Within PBEsol on HSE06 geometries, the copper-vacancy pair (CuZn–VO) in zinc oxide (ZnO) (charge 0, spin 1/2, about Cs symmetry, nucleus: Cu with 3 O at 1.91 to 1.95 Å, part of the defect and with the most spin) (remark: transition-metal guests' couplings missed their lab check; this charge is never the stable one; not a gapped ground state in this method; the orbital term is left out, and may be large) is found to have an anisotropic part (A∥ − A_iso)/2 of the ⁶³Cu hyperfine interaction of -102 MHz.